* RhNi$_2$CoCa$_2$ in C2/m: r²SCAN density 6.24 g cm⁻³, energy above the convex hull of competing phases 52 meV/atom, crystal binding energy relative to isolated atoms 4.11 eV/atom, total density of states (TDOS) at E$_F$ 0.64 per eV per atom